Simulation summary

crystal, case, theory, remark, result
O_i near the interfaces of the Hf0.5Zr0.5O2/SiO2/Si(001) stack, "interface 4, SiO2 against the lower (001) face of Si, 0.1 Å into the Si, bonded to 2 Si when charged 0, to 2 Si when charged -2", HISS, one site in one model; one charge is only metastable; the defect moves or rebonds away from this site; not converged with the cell's size; the same calculation in HSE06 missed its lab check, transition level above valence band of Si (0/-1) 2.45 eV
H_i near the interfaces of the HfO2/SiO2/Si(110) stack, "1.2 Å into the Si from interface 1, the upper (110) face of Si against SiO2, bonded to 1 O at charge +1, bonded to 1 Si at charge -1", r²SCAN, one site in one model; a metastable level in HSE06; its depth differs with its charge; the same calculation in HSE06 missed its lab check, transition level above valence band of Si (+1/0) 0.52 eV; transition level above valence band of Si (0/-1) 0.55 eV
N occupying a lattice site of Si with additional H near the interface between a film of HfO2 and its Si(001) substrate, "1.8 Å below the upper HfO2/Si(001) interface (interface 1), in the Si", HSE, one site in one model; a metastable level; the passivant doesn't stay bonded at the defect; includes a wider rearrangement of the stack; its depth differs with its charge; this method missed its lab check, transition level above valence band of Si (-1/-2) 0.29 eV
O vacancy with added 2 H near the interface of SiO2 on Si(001) (model 3), "depth in a-SiO2 = 1.8 Å, relative to interface 1", HISS, one site in one model; one charge is only metastable; the passivant doesn't stay bonded at the defect; its depth differs with its charge; the same calculation in HSE06 missed its lab check, transition level above valence band of Si (+2/0) -1.10 eV; transition level above valence band of Si (+1/0) -2.99 eV
vacant N site with H introduced at the defect near the boundary between Si3N4 and (001)-oriented Si, "depth in a-Si3N4 = 0.3 Å, relative to interface 1", HISS, one site in one model; the passivant doesn't stay bonded at the defect; the defect moves or rebonds away from this site; includes a wider rearrangement of the stack; its depth differs with its charge; the same calculation in HSE06 missed its lab check, transition level above valence band of Si (+2/0) 1.07 eV
V_Si–H complex near the interface of Si4O5N2 on Si(001), distance from interface 1 into the Si: 1.0 Å, HSE, one site in one model; the passivant doesn't stay bonded at the defect; the defect moves or rebonds away from this site; this method missed its lab check, transition level above valence band of Si (+1/0) 0.76 eV
near-interface Si vacancy bearing 3 H atoms in the Si2N2O/Si(001) stack, distance from interface 1 into the Si: 3.5 Å, r²SCAN, one site in one model; one charge is only metastable; includes a wider rearrangement of the stack; an unsure charge correction; the same calculation in HSE06 missed its lab check, transition level above valence band of Si (0/-1) 1.06 eV